DFT results

| compound | symmetry | system | theory | result |
|---|---|---|---|---|
| RuO(PO4) | C2/c, #15 | at 600 K | r2SCAN | phonon thermal conductivity along the a axis 6.1 W m⁻¹ K⁻¹; lattice thermal conductivity along [010] 2.2 W m⁻¹ K⁻¹; LTC along the c-axis 7.1 W m⁻¹ K⁻¹ |
| Sr3GeSe4 | Pmm2, #25 | - | r2SCAN and r2SCAN+rVV10 | refractive index for polarisation parallel to the a-axis 2.780; n_b 2.501; n (E ∥ c) 2.455 |
| Sr2MnAs2 | Cmc21, #36 | - | r2SCAN+rVV10 and HSE06 | maximum longitudinal piezoelectric modulus e 0.54 C/m2; effective d_33 along the optimum direction 14.2 pC/N; highest shear-mode piezoelectric charge coefficient 23.7 pC/N; magnitude of the hydrostatic piezoelectric coefficient d_h 2.0 pC/N; largest longitudinal piezoelectric voltage constant 105 mV m/N; largest squared electromechanical coupling coefficient for thickness vibration 3.5 % |
| CuCdF4 | I4/mcm, #140 | - | r2SCAN | enthalpy of formation -2.2 eV atom⁻¹ |